{"compound": "Ca2Ag2Bi2Ge2(OH)2S7", "space_group": "P21/m, monoclinic", "method": "r2SCAN", "electronic contribution to the dielectric constant from r2SCAN": 10.66}
{"compound": "cadmium telluride (CdTe)", "measured": "electronic permittivity 7.18 (zincblende)", "method": "r2SCAN", "electronic contribution to the dielectric constant from r2SCAN": 7.54}
{"compound": "ordered In1.5Ga0.5O3", "space_group": "Ia-3, cubic", "method": "r2SCAN", "electronic contribution to the dielectric constant from r2SCAN": 4.28}
{"compound": "Li2Sr2Mg2SiTe3", "space_group": "P-3m1, trigonal", "method": "r2SCAN", "electronic contribution to the dielectric constant from r2SCAN": 6.92}
{"compound": "magnesium cadmium tin phosphide (MgCdSn2P4)", "space_group": "I-4, tetragonal", "method": "r2SCAN", "electronic contribution to the dielectric constant from r2SCAN": 9.16}
{"compound": "matlockite-type BiOI", "method": "r2SCAN", "electronic contribution to the dielectric constant from r2SCAN": 6.98}
{"compound": "MgHgSi2O6", "space_group": "C2/c", "method": "r2SCAN", "electronic contribution to the dielectric constant from r2SCAN": 3.24}
{"compound": "ScSbO3", "space_group": "P-31c, trigonal", "method": "r2SCAN", "electronic contribution to the dielectric constant from r2SCAN": 3.76}
{"compound": "Y11AgNb3ReO28", "space_group": "P1", "method": "r2SCAN", "electronic contribution to the dielectric constant from r2SCAN": 4.62}
{"compound": "NaTiS4", "space_group": "C2/c", "method": "r2SCAN", "electronic contribution to the dielectric constant from r2SCAN": 6.67}
{"compound": "InGeAsO6", "space_group": "P321", "method": "r2SCAN", "electronic contribution to the dielectric constant from r2SCAN": 4.05}
{"compound": "Zn2In2GaAs3Te2", "space_group": "C2, monoclinic", "method": "r2SCAN", "electronic contribution to the dielectric constant from r2SCAN": 10.53}
{"compound": "Sr4Ti4Ge5O22", "space_group": "P21/c, monoclinic", "method": "r2SCAN", "electronic contribution to the dielectric constant from r2SCAN": 3.92}
{"compound": "Sc2TeSe2", "space_group": "R-3m, rhombohedral", "method": "r2SCAN", "electronic contribution to the dielectric constant from r2SCAN": 9.57}
{"compound": "rubidium antimonide (RbSb)", "space_group": "P21/c, monoclinic", "method": "r2SCAN", "electronic contribution to the dielectric constant from r2SCAN": 6.93}
{"compound": "erbium copper oxide (ErCuO2)", "space_group": "R-3m, rhombohedral", "method": "r2SCAN", "electronic contribution to the dielectric constant from r2SCAN": 4.66}
{"compound": "CdZn3In4Ge4N12", "space_group": "P1, triclinic", "method": "r2SCAN", "electronic contribution to the dielectric constant from r2SCAN": 6.39}
{"compound": "LiCa2YMg2S6", "space_group": "C2/m, monoclinic", "method": "r2SCAN", "electronic contribution to the dielectric constant from r2SCAN": 5.06}
{"compound": "CuGe2N3", "space_group": "Cmc21, orthorhombic", "method": "r2SCAN", "electronic contribution to the dielectric constant from r2SCAN": 5.68}
{"compound": "zinc beryllium telluride (ZnBeTe2)", "space_group": "I-42d, tetragonal", "method": "r2SCAN", "electronic contribution to the dielectric constant from r2SCAN": 7.38}
{"compound": "LaCuTeSe", "space_group": "P3m1, trigonal", "method": "r2SCAN", "electronic contribution to the dielectric constant from r2SCAN": 9.20}
{"compound": "Ba2LuHfHO5", "space_group": "Pma2, orthorhombic", "method": "r2SCAN", "electronic contribution to the dielectric constant from r2SCAN": 4.22}
{"compound": "cesium yttrium oxide (CsYO2)", "space_group": "P63/mmc, hexagonal", "method": "r2SCAN", "electronic contribution to the dielectric constant from r2SCAN": 3.83}
{"compound": "3C-SiC", "space_group": "F-43m", "measured": "electronic permittivity 6.38 (3C, infrared transmission)", "method": "r2SCAN", "electronic contribution to the dielectric constant from r2SCAN": 6.52}
{"compound": "magnesium zinc oxide (Mg5Zn7O12)", "space_group": "Pm, monoclinic", "method": "r2SCAN", "electronic contribution to the dielectric constant from r2SCAN": 3.50}
{"compound": "KLiTlGaF6", "space_group": "F-43m", "method": "r2SCAN", "electronic contribution to the dielectric constant from r2SCAN": 2.58}
{"compound": "hexagonal Nd(OH)3", "method": "r2SCAN", "electronic contribution to the dielectric constant from r2SCAN": 3.16}
{"compound": "orthorhombic CaHfO3", "space_group": "Pnma, orthorhombic", "method": "r2SCAN", "electronic contribution to the dielectric constant from r2SCAN": 4.09}
{"compound": "Zn11SnTe8Se4", "space_group": "P1, triclinic", "method": "r2SCAN", "electronic contribution to the dielectric constant from r2SCAN": 8.21}
{"compound": "barium lead selenide (Ba3PbSe4)", "space_group": "Pm-3m, cubic", "method": "r2SCAN", "electronic contribution to the dielectric constant from r2SCAN": 7.14}
{"compound": "lithium lutetium oxide (Li3LuO3)", "space_group": "P21/m, monoclinic", "method": "r2SCAN", "electronic contribution to the dielectric constant from r2SCAN": 3.33}
{"compound": "lithium aluminum sulfide (LiAlS2)", "space_group": "I-42d, tetragonal", "method": "r2SCAN", "electronic contribution to the dielectric constant from r2SCAN": 4.00}